Computed values

When stannite Cu2CdSiTe4(001) (#121) (against: TiO2) is calculated with band alignment (HSE06, as a correction to r²SCAN+rVV10), the HSE06 electron injection barrier from rutile TiO2 at the most stable facet is 1.28 eV, the energy barrier for hole transfer from rutile-phase TiO2 calculated with HSE06 is -3.38 eV and the lower of the electron and hole barriers from rutile TiO2 at the HSE06 level is -3.38 eV.
When ThNi2P2 (P4/nmm) is calculated with r²SCAN, the shear modulus is 73 GPa and the E-modulus is 191 GPa.
When ordered GaSb0.1P0.9 (#8) is calculated with the study of doping limits (r²SCAN+rVV10, against HSE06's band edges), the lowest Fermi level attainable by p-type doping, referenced to the VBM is -1.10 eV and the n-type doping limit below the CBM is 0.20 eV.
We ran r²SCAN on Sc3BiAs (Pnma) and found that its crystallographic density D_x is 6.01 g cm⁻³, its energy above the convex hull of competing phases is 65 meV atom⁻¹, its E_coh is 4.43 eV/atom and its density of states at the Fermi level is 0.68 per eV per atom.
We ran r²SCAN on magnesium molybdate (#2) and found that its bulk modulus B is 60 GPa.
We ran r²SCAN+rVV10 on PbGd4Se3 (#139) and found that its V/N is 26 Å³/atom.
When Ca5Pt2ICl (#140) is calculated with r²SCAN, the V/N is 28 Å³/atom.
When VFeBi (#216) is calculated with r²SCAN, the formation energy is 0.2 eV/atom.
We ran r²SCAN+U on NiV2O6 (P-1) and found that its crystallographic density D_x is 4.36 g cm⁻³ and its energy above the convex hull of competing phases is 0 meV atom⁻¹.
We ran r²SCAN on vanadium antimonate (#141) and found that its net magnetization is 0.0 μ_B/atom.
When Mg2InPN4(103) (#121) is calculated with r²SCAN+rVV10, the surface energy per unit area is 2.4 J m-2.
We ran PBEsol on Ba3Pd2 (#194) and found that its bulk modulus B is 29 GPa.
When KAuIn2SeS3(10-10) (#156) is calculated with r²SCAN+rVV10, the surface energy per unit area is 0.6 J m-2.
We ran r²SCAN on CuNbS3(001) (#62) and found that its surface energy per unit area is 0.1 J m-2.
We ran RPBE on Ba6Mg2Bi(11-20) (#189) and found that its RPBE ΔE_ads(*N) is -1.06 eV.
When CaCu5-type ThCo5(10-10) is calculated with r²SCAN, the surface energy per unit area is 1.7 J m-2.